Within GGA-PBEsol, In3GaN4 (Pm) (+0.8% uniaxial strain along [010]) (remark: doubtful: the gap is so narrow that the bands may be crossed or inverted) is found to have a calculated lowest direct bandgap of 0.037 eV.
MnSnO$_{4}$ (Cmmm) was studied in GGA-PBE, where its θ$_{D}$ from elastic constants equals 571.1 K.
A 2D sheet of BiSbSeTe$_{2}$ was studied in PBE+D3(BJ) (remark: doubtful), where its ionization potential (IP) equals 5.1 eV.
Within PET-OMAD-S (machine-learned potential), ordered Sn$_{0.5}$Ge$_{0.5}$ (P6$_{3}$mc) is found to have an average volume per atom of 29 Å3/atom.